r2SCAN run on GaFeAg2F7 (Imma, orthorhombic) finished: highest spin magnetic moment among all atomic sites = 3.760 μ_B
r2SCAN run on VO2 (Fm-3m, cubic) finished: highest spin magnetic moment among all atomic sites = 1.143 μ_B